Simulation summary

Heusler YAu2In | DFT (r2SCAN) | plasma frequency: 6.54 eV | rms Fermi velocity: 9.40 ×10⁵ m/s | resistivity times mean free path: 11.6 ×10⁻¹⁶ Ω m²
YSc2SnC (P4/mmm) | DFT (r2SCAN) | field gradient Vzz (Y): -20.6 ×10²¹ V/m² | field gradient's asymmetry (Y): 0.00 | field gradient Vzz (Sc): -11.7 ×10²¹ V/m² | field gradient's asymmetry (Sc): 0.01 | quadrupole coupling size (Sc): 62.1 MHz | highest NQR line (Sc): 13.3 MHz